DFT results

According to hybrid DFT (HSE06), an atomically thin sheet of MoSeTe in Pm, #6 (2 layers thick) has a calculated lowest direct bandgap of 1.647 eV. At the r2SCAN+D3(BJ) level, PbZnTe2 in P63mc, #186 shows a calculated lowest direct bandgap of 0.972 eV. At the DFT (PBEsol) level, a (010) slab of Cu2InAlO4 in C2/m, #12 (slab thickness = 7.6 Å) shows a calculated lowest direct bandgap of 0.290 eV. At the HSEsol level, an atomically thin sheet of ordered InSe0.5S0.5 in P-3m1, #164 (2 layers thick) shows a calculated lowest direct bandgap of 2.031 eV.